Simulation summary

## Sc₄Ta₂B₃C (space group P1)
MS-B86bl results
remark: doubtful: it includes the strain energy of another functional's geometry
energy of mixing from Sc2TaC2 and Sc2TaB2 in the C2/c structure: -2.295 meV/atom

## SiS₂, (010)-oriented film, around 12 angstroms thick, outermost sulfur swapped out for selenium
DFT (PBEsol) results
ionization potential: 6.26 eV

## Ca-Ga compound Ca₃Ga₅ (space group P2₁/m), Ge_Ga (site 1 of 3), sublattice concentration 1/20
r2SCAN+SOC results
density of states within about 0.4 eV of the Fermi level: 0.264 states/eV per atom

## Ti-Ta compound TiTa₈ (space group I4/mmm), (110) slab, thickness t = 13.9 Å
r2SCAN+SOC results
density of states within about 0.2 eV of the Fermi level: 1.365 states/eV per atom